1. platinum dialuminide in Fm3̄m, cubic, vacancy-mediated migration of Li, substitutional on the Al site, paired with an Al vacancy, chemical potentials limited by the elemental phases or spontaneous vacancy formation, competing compounds neglected: optB86b-vdW on r²SCAN geometries (remark: the same calculation in r2SCAN missed its lab check; diffusion in real samples may be far faster) activation energy of diffusion with equilibrium vacancies (Pt-rich) 1.90 eV, activation energy of diffusion with equilibrium vacancies (Al-rich) 3.23 eV
2. titanium monosilicide in Pnma, orthorhombic, vacancy-mediated migration of Zr, replacing titanium, paired with a titanium vacancy, axes b < c < a, rich limits from the pure elements or spontaneous vacancy formation, competing compounds not considered: optB86b-vdW on r²SCAN geometries (remark: the same calculation in r2SCAN missed its lab check; diffusion in real samples may be far faster) activation energy of diffusion with equilibrium vacancies (Ti-rich) 6.62 eV, activation energy of diffusion with equilibrium vacancies (Si-rich) 5.07 eV
3. ZrB2 in P6/mmm, Sn migration by the vacancy mechanism, on Zr's site, paired with a vacancy of Zr, rich limits set by the pure elements or spontaneous vacancies, ignoring other compounds: RPBE on r²SCAN geometries (remark: the same calculation in r2SCAN missed its lab check; may not be converged with the cell's size; diffusion in real samples may be far faster) activation energy of diffusion with equilibrium vacancies (Zr-rich) 9.49 eV, activation energy of diffusion with equilibrium vacancies (B-rich) 6.50 eV
4. NbSi2 in P6222, Mn migration by the vacancy mechanism, on Nb's site, paired with a vacancy of Nb, rich limits set by the pure elements or spontaneous vacancies, ignoring other compounds: PBEsol on r²SCAN geometries (remark: the same calculation in r2SCAN missed its lab check; an upper bound; a lower path may be missing; diffusion in real samples may be far faster) activation energy of diffusion with equilibrium vacancies (Nb-rich) 8.46 eV, activation energy of diffusion with equilibrium vacancies (Si-rich) 6.49 eV
5. Ta2C in P-3m1, Be migration by the vacancy mechanism, on Ta's site, paired with a vacancy of Ta, rich limits set by the pure elements or spontaneous vacancies, ignoring other compounds: RPBE on r²SCAN geometries (remark: the same calculation in r2SCAN missed its lab check; diffusion in real samples may be far faster) activation energy of diffusion with equilibrium vacancies (Ta-rich) 7.39 eV, activation energy of diffusion with equilibrium vacancies (C-rich) 6.40 eV
6. ScAl in Pm-3m, Ta migration by the vacancy mechanism, on Sc's site, paired with a vacancy of Sc, rich limits set by the pure elements or spontaneous vacancies, ignoring other compounds: RPBE on r²SCAN geometries (remark: the same calculation in r2SCAN missed its lab check; diffusion in real samples may be far faster) activation energy of diffusion with equilibrium vacancies (Sc-rich) 2.48 eV, activation energy of diffusion with equilibrium vacancies (Al-rich) 1.61 eV
7. TaC in Fm-3m, Be migration by the vacancy mechanism, on C's site, paired with a vacancy of C, rich limits set by the pure elements or spontaneous vacancies, ignoring other compounds: PBEsol on r²SCAN geometries (remark: the same calculation in r2SCAN missed its lab check; diffusion in real samples may be far faster) activation energy of diffusion with equilibrium vacancies (Ta-rich) 2.69 eV, activation energy of diffusion with equilibrium vacancies (C-rich) 3.12 eV
8. rhodium aluminide in Pm3̄m, cubic, vacancy-mediated migration of Cd, substitutional on the Rh site, paired with a Rh vacancy, chemical potentials limited by the elemental phases or spontaneous vacancy formation, competing compounds neglected: r²SCAN (remark: this method missed its lab check; may not be converged with the cell's size; an upper bound; diffusion in real samples may be far faster) activation energy of diffusion with equilibrium vacancies (Rh-rich) 5.11 eV, activation energy of diffusion with equilibrium vacancies (Al-rich) 3.33 eV
9. MoC in P-6m2, Na migration by the vacancy mechanism, on Mo's site, paired with a vacancy of Mo, rich limits set by the pure elements or spontaneous vacancies, ignoring other compounds: r²SCAN (remark: this method missed its lab check; diffusion in real samples may be far faster) activation energy of diffusion with equilibrium vacancies (Mo-rich) 8.32 eV, activation energy of diffusion with equilibrium vacancies (C-rich) 7.89 eV
10. OsAl in Pm3̄m, cubic, vacancy-mediated migration of Cu, substitutional on the Os site, paired with an Os vacancy, chemical potentials limited by the elemental phases or spontaneous vacancy formation, competing compounds neglected: PBEsol on r²SCAN geometries (remark: the same calculation in r2SCAN missed its lab check; an upper bound; diffusion in real samples may be far faster) activation energy of diffusion with equilibrium vacancies (Os-rich) 4.29 eV, activation energy of diffusion with equilibrium vacancies (Al-rich) 3.59 eV
11. pentatitanium trisilicide in P6₃/mcm, hexagonal, vacancy-mediated migration of Y, substitutional on the Ti site, paired with a Ti vacancy, chemical potentials limited by the elemental phases or spontaneous vacancy formation, competing compounds neglected: r²SCAN (remark: this method missed its lab check; an upper bound; diffusion in real samples may be far faster) activation energy of diffusion with equilibrium vacancies (Ti-rich) 5.72 eV, activation energy of diffusion with equilibrium vacancies (Si-rich) 4.42 eV
12. HfC in Fm-3m, Os migration by the vacancy mechanism, on C's site, paired with a vacancy of C, rich limits set by the pure elements or spontaneous vacancies, ignoring other compounds: r²SCAN (remark: this method missed its lab check; diffusion in real samples may be far faster) activation energy of diffusion with equilibrium vacancies (Hf-rich) 2.28 eV, activation energy of diffusion with equilibrium vacancies (C-rich) 3.72 eV